DFT results

## Al self-diffusion along the coincidence interface of Al(111) with Ti-terminated TiN(111), matched at 13:12 surface cells, rotated by 16.1°, TiN strained by -1.7% and -1.7%
DFT (PBEsol) results
remark: the same calculation in r2SCAN missed its lab check; an idealized interface
Al vacancy migration energy along [-101]: 0.43 eV
Al vacancy migration energy along [1-21]: 0.43 eV
Al SIA migration energy along [-101]: 0.21 eV
Al SIA migration energy along [1-21]: 0.21 eV

## self-diffusion in bulk Al
r2SCAN meta-GGA results
remark: this method missed its lab check
migration barrier of the Al vacancy: 0.78 eV
migration barrier of the Al self-interstitial: 0.14 eV